Simulation summary

| crystal | case | functional | remark | result |
|---|---|---|---|---|
| 3C-gallium phosphide | (V<sub>Ga</sub>–V<sub>P</sub>) defect complex, charge +1, spin 1/2, about Cs symmetry, nucleus: Ga with 4 P at 2.31 to 2.41 Å, 4.48 Å from the atom with the most spin, mean of 2 alike | r2SCAN on HSE06 geometries | the isotropic part lacks core polarization; in a test radical the isotropic part was over 25% off the all-electron value | ⁶⁹Ga isotropic hyperfine coupling -17.9 MHz; anisotropic part (A∥ − a<sub>iso</sub>)/2 of the ⁶⁹Ga hyperfine interaction -0.58 MHz |
| surface reaction AlH<sub>3</sub>(ads) + CuCl(ads) → AlH<sub>3</sub>Cl(ads) + Cu(ads) on Al-terminated θ-CuAl<sub>2</sub>(001) | - | harmonic transition-state theory on optB88-vdW//rev-vdW-DF2 | the same calculation in rev-vdW-DF2 missed its lab check on barriers; the surface itself rearranges; the saddle is only one stage's, and another may be higher; DFT didn't follow the whole path | log10 of the reverse rate coefficient in s⁻¹ per surface site at 300 °C, for unit coverages of the reacting species 9.1 |
| hydrogenated silicon-rich silicon nitride (SRN, a-SiN:H, H atomic fraction 13%) represented by Si<sub>52</sub>N<sub>56</sub>H<sub>16</sub> | reaction Si-Si + HF → Si-F + H-Si of one molecule with one Si-Si bond, at one 2.56 Å bond picked for a low transition state, with the attacked Si bonded to 1 H, 2 N and 1 Si, and the leaving Si to 1 N and 3 Si at angles of 89°, 118° and 126° to the bond | r2SCAN+rVV10 | the glass is a bond-switching model; other bonds change too; the highest of 4 saddles; a higher saddle may lie on the way | transition-state ΔZPE with respect to the free molecule and the bare glass -0.06 eV |
| cation–anion co-doped tetragonal HfO<sub>2</sub> (P42/nmc) with Sc on 12.5% of cation sites and F on 6.25% of anion sites | stress-free, one quasi-random Hf28Sc4O60F4 cell | r2SCAN+rVV10 | not checked against measurements; the tetragonal cell is distorted, and is tetragonal only on average | Hill average of the bulk modulus, K<sub>H</sub> 192 GPa; shear modulus (Voigt–Reuss–Hill average) 79 GPa |
| V_O filled by one H in amorphous In-Ga-O, In:Ga = 3:1 | - | HSE06 (relaxed in HSE06) | a learned potential made the glass; not checked against measurements; in r2SCAN it would probably ionise first at some sites | inter-site standard deviation of the lowest single-step barrier, metal-bound H to hydroxyl, charge +1 0.36 eV; standard deviation of the easiest single hop's barrier height over sites, for H hopping from metal to metal in charge state +1 0.54 eV |
| CH<sub>3</sub>C(C)C(C)CH<sub>3</sub>* + O* → CH<sub>3</sub>C(C)C(C)CH<sub>2</sub>* + OH* on Ru(0001) | - | harmonic transition-state theory on r2SCAN+rVV10//rev-vdW-DF2 | the same calculation in rev-vdW-DF2 missed its lab check on barriers | common logarithm of the rate constant of the forward reaction in s⁻¹ per site, at 200 °C and unit coverages -3.4; common logarithm of the rate constant of the forward reaction in s⁻¹ per site, at 300 °C and unit coverages -0.6; common logarithm of the rate constant of the forward reaction in s⁻¹ per site, at 400 °C and unit coverages 1.4; log10 of the reverse rate coefficient in s⁻¹ per surface site at 300 °C, for unit coverages of the reacting species 4.5 |
| amorphous HfO<sub>2</sub> film surface with an areal OH density of 6.7/nm² | tricarbonyl(trimethylenemethane)ruthenium adsorbed on a full inhibitor layer of trimethoxy(propyl)silane (bound by Si(nPr)(OMe)3 + H* → SiC5H13O2* + CH4O; 2.5 per nm²), less one molecule per cell,, 1.19 nm² cell, gas at 10 Pa | transition-state theory on ωB97M-V//r2SCAN+rVV10 | not checked against measurements; one patch of a glass that a learned potential made; with estimated vibrations | log₁₀ of the equilibrium fractional surface coverage of the undissociated molecule at 250 °C, reactions excluded -7.4 |
| CH<sub>3</sub>OH adsorption on Ru/Si-terminated CsCl-type RuSi(110) | - | optB88-vdW//rev-vdW-DF2 | the same calculation in rev-vdW-DF2 missed its lab check | adsorption energy, with more negative values meaning stronger binding -0.61 eV; E<sub>f</sub> [CH<sub>4</sub>(g)/H<sub>2</sub>O(g)/H<sub>2</sub>(g) reference] 0.54 eV |
| H-terminated 4H-SiC(0001) (one H per surface Si atom) | HfCl4 adsorbed, 0.98 nm² cell | transition-state theory on optB88-vdW//r2SCAN+rVV10 | not checked against measurements; on the hexagonally stacked one of this polytype's two terraces | log10(k<sub>des</sub>/s⁻¹) for molecular desorption at 150 °C 12.1; log10(k<sub>des</sub>/s⁻¹) for molecular desorption at 250 °C 12.9 |
| amorphous InGaZnO4 (cooled at 270 K/ps) | O atom (bonded to 1 In, 1 Ga and 2 Zn; 3.83 Å from the defect) at an O vacancy (charge +2; the missing O was bonded to 1 In and 2 Zn; nearest metals Zn at 1.9 Å, Zn at 2.3 Å, In at 2.4 Å, Zn at 3.3 Å and In at 3.3 Å) | HSE06 on r2SCAN geometries | such values missed their lab check; a learned potential made the glass; the sign means little, as η is near 1 | ¹⁷O QCC (C_Q) 2.42 MHz |
| an adlayer of atomic C on Si-terminated NbSi2(10-12) | 1.53 nm² cell | rev-vdW-DF2 | the surface itself rearranges; at best metastable in rev-vdW-DF2 | Φ(θ = 5.9 nm⁻²) 4.82 eV; mean Bader charge per adsorbate at 5.9 per nm² -2.03 e; Φ(θ = 8.5 nm⁻²) 4.72 eV; mean Bader charge per adsorbate at 8.5 per nm² -2.08 e |
| Al(CH<sub>3</sub>) overlayer on Mo(110) | 1.12 nm² cell | rev-vdW-DF2 | not checked against measurements | average formation energy per adsorbate at a coverage of 0.9 nm⁻², relative to bulk Al and gas-phase CH<sub>4</sub> and H<sub>2</sub> -0.63 eV; average formation energy per adsorbate at a coverage of 3.6 nm⁻², relative to bulk Al and gas-phase CH<sub>4</sub> and H<sub>2</sub> -0.84 eV; average formation energy per adsorbate at a coverage of 7.1 nm⁻², relative to bulk Al and gas-phase CH<sub>4</sub> and H<sub>2</sub> -0.87 eV; average formation energy per adsorbate at a coverage of 8.9 nm⁻², relative to bulk Al and gas-phase CH<sub>4</sub> and H<sub>2</sub> -0.83 eV; average formation energy per adsorbate at a coverage of 9.8 nm⁻², relative to bulk Al and gas-phase CH<sub>4</sub> and H<sub>2</sub> -0.69 eV; average formation energy per adsorbate at a coverage of 10.7 nm⁻², relative to bulk Al and gas-phase CH<sub>4</sub> and H<sub>2</sub> -0.58 eV |
| a-In-Ga-O (cation ratio In:Ga = 1:2) | In atom (bonded to 6 O; 3.96 Å from the defect) at an O vacancy holding one H (charge -1; as H on metal; the missing O was bonded to 1 In and 3 Ga; nearest metals In at 2.0 Å, Ga at 2.1 Å, Ga at 2.2 Å, Ga at 2.4 Å and Ga at 3.2 Å) | r²SCAN | not checked against measurements; a learned potential made the glass; metals trap two of the electrons, and in HSE06 such forms are almost never as stable as charge +1; without the cell's charged background, about 0.2 eV higher per unit of positive charge; with the core hole its sign may differ | In 1s XPS binding energy shift (initial-state approximation) referenced to the mean of all In sites in the defect-free film 0.04 eV; initial-state contribution to the In 1s binding energy shift, referenced to the same atom with no defect present 0.10 eV |
| gas-phase reaction Hf(N(CH3)2)4 + cyclo[CH2SiH2CH2SiH2] → Hf(CH2SiH2CH2SiH2N(CH3)2)(N(CH3)2)3 | second reactant: a molecular model of a carbosilane ring of two Si; surface modeled: a low-k organosilicate | transition-state theory with Eckart tunneling on r2SCAN-D4//ωB97X-D3(BJ) | not checked against measurements; another of the model's groups binds in the highest saddle, which may lie too low | base-10 logarithm of the limiting high-pressure rate constant k<sub>∞</sub> in cm³ molecule⁻¹ s⁻¹ at 100 °C -22.4; base-10 logarithm of the limiting high-pressure rate constant k<sub>∞</sub> in cm³ molecule⁻¹ s⁻¹ at 200 °C -21.3; base-10 logarithm of the limiting high-pressure rate constant k<sub>∞</sub> in cm³ molecule⁻¹ s⁻¹ at 300 °C -20.5; base-10 logarithm of the limiting high-pressure rate constant k<sub>∞</sub> in cm³ molecule⁻¹ s⁻¹ at 400 °C -19.8 |
| the reaction CHCHCHCCCHO* + O* → CCHCHCCCHO* + OH* on Ir(211) | - | rev-vdW-DF2 | not checked against measurements | surface reaction energy ΔE, each adsorbate in its own cell -0.06 eV |
| gas-phase ion-pair dissociation e⁻ + CF<sub>3</sub>CH=CHF → CF<sub>3</sub>CHCH⁺ + F⁻ + e⁻ | parent molecule: (E)-1,3,3,3-tetrafluoropropene | B2GP-PLYP-D3(BJ)//ωB97X-D3(BJ) | not checked against measurements | thermochemical threshold E<sub>th</sub>(0 K) 11.19 eV |
| single Zr vacancy on ZrSi<sub>2</sub>(001) (C49 structure, Si/Zr termination) | ideal cut | RPBE | the same calculation in r2SCAN missed its lab check on pure metals' adatoms; its lowest form is Si vacancy plus Si on Zr's site; a lower path may exist; a lower form of the defect may exist; may not be converged with the cell's size; this ideal face wouldn't be stable in equilibrium | migration barrier along [100] 2.17 eV; E<sub>f</sub> + E<sub>m</sub>, diffusion ∥ [100], stoichiometric, 300 °C 2.54 eV; diffusion barrier along [100] measured from the lowest-energy metastable state on the pathway 2.02 eV; E<sub>saddle</sub> (along [100], relative to the unreconstructed defect) 1.78 eV |
| the gas-phase reaction cyclo[CH(CH2CH3)CH2CH2CH2CH2] → cyclo[CH2CH2CH2CH2CH] + C2H5 | - | a collision-limit estimate on CCSD(T)//PBE0-D3(BJ) with Lindemann falloff | not checked against measurements | log₁₀ k<sub>ub</sub> (s⁻¹), upper bound at T = 300 °C and p(N<sub>2</sub>) = 100 Pa -12.1 |
| O⁻ formation from gas-phase ZrOBr⁻ by neutral loss of ZrBr | - | ωB97M-V//ωB97X-D3(BJ) | not checked against measurements; unsure, as CCSD(T) disagrees; spin-contaminated; a ground state's spin is unsure | energy of dissociation at 0 K 7.89 eV |
| clean Si(001)-2×1, with its top two layers of Ge | reaction BH3(g) → BH2* + H* (dissociative adsorption) at the two atoms of one dimer (bare Ge and bare Ge), 2.36 nm² cell | rev-vdW-DF2//r2SCAN+rVV10 | r2SCAN+rVV10 missed its lab check on barriers | activation energy from the adsorbed state 0.18 eV; E<sub>TS</sub> − E(separated reactants) -0.98 eV; reverse activation energy 0.20 eV |
| amorphous mixed oxide of indium, gallium and zinc in the atomic proportions 1:3:6 | Zn atom (bonded to 4 O; 3.37 Å from the defect) at an O vacancy (charge +2; the missing O was bonded to 1 In and 3 Zn; nearest metals Zn at 2.2 Å, In at 2.4 Å, Zn at 2.8 Å, Ga at 3.0 Å and Zn at 3.0 Å) | r²SCAN | not checked against measurements; a learned potential made the glass; without the cell's charged background, about 0.2 eV higher per unit of positive charge; with the core hole its sign may differ | Zn 1s XPS binding energy shift (initial-state approximation) referenced to the mean of all Zn sites in the defect-free film 0.31 eV; initial-state contribution to the Zn 1s binding energy shift, referenced to the same atom with no defect present 0.06 eV |
| gas-phase reaction Ru(tmm)(CO)2 + C6H5OH → RuH(OC6H5)(tmm)(CO)2 | second reactant: a molecular model of a phenolic hydroxyl; surface modeled: an oxidised carbon mask, or a resist; tmm: trimethylenemethane | ωB97X-D3(BJ) | - | Hirshfeld charge of Ru in the first reactant 0.34 e; length of the reacting H–O bond in the second reactant 0.96 Å; H-O Mayer BO (reacting bond, reactant 2) 0.96 |
| transition state for the gas-phase protolysis reaction WCl<sub>5</sub> + HI → WCl<sub>4</sub>I + HCl | doublet path | ωB97X-D3(BJ) | - | length of the breaking W–Cl bond 2.48 Å; breaking-bond W-Cl MBO 0.67; length of the breaking H–I bond 1.80 Å; breaking-bond H-I MBO 0.59; length of the forming W–I bond 2.85 Å; Mayer bond order between the bond-forming W and I atoms 0.60 |
| gaseous HfCl(OMe)3 | name: chlorotrimethoxohafnium | B2GP-PLYP-D3(BJ)//ωB97X-D3(BJ) | not checked against measurements; the ion is at best metastable; a dipole-bound anion wouldn't show in this basis | adiabatic electron affinity E<sub>ea</sub> -0.35 eV |